DFT results

crystal; symmetry; case; method; remark; result
InGaZnO₄ (indium gallium zinc oxide); #10; In monovacancy (V_In), cation-ordered model, 6-fold O-coordinated In site, mean neighbour distance 2.19 Å, spin moment 1 μB at charge -2 and 0 μB at charge -3; HISS + one-dimensional multiphonon theory with HSE06 coupling; "from an extrapolated curve; near or past the s-wave limit, so it only shows fast capture; such values missed their lab check badly, and real capture can be far faster"; direct NMP hole capture cross section, 300 K, charge state -3 9e-15 cm²
quartz (silicon(IV) oxide); #154; B-As pair (B_Si–As_Si), charge -1, spin 1/2, about C1 symmetry, nucleus: B with 4 O at 1.45 to 1.49 Å, part of the defect, 2.9 Å from the atom with the most spin; HSE06; "this charge is never the stable one; in a test radical the isotropic part was over 25% off the all-electron value"; "isotropic ¹¹B hyperfine coupling constant -7.44 MHz; ¹¹B anisotropic hyperfine constant b (A∥ = a + 2b) 1.82 MHz"
a-HfO₂ with a surface OH coverage of 6.7 per nm²; -; "(cyclopentadienyl)tris(dimethylamido)hafnium adsorbed on a full inhibitor layer of 1,3-dimethylimidazol-2-ylidene (bound by IMe + H* → C5H9N2*; 0.8 per nm²), in-plane cell area 1.19 nm²"; r2SCAN+rVV10; "it binds more strongly between the inhibitors; one patch of a glass that a learned potential made"; "nearest-neighbour distance from the molecule's N to surface H 1.60 angstrom; nearest-neighbour distance from the molecule's Hf to surface O 2.29 angstrom; z(Hf, precursor) − z(top heavy atom, undisturbed layer) 2.1 angstrom; Bader net charge of the adsorbate 0.03 e"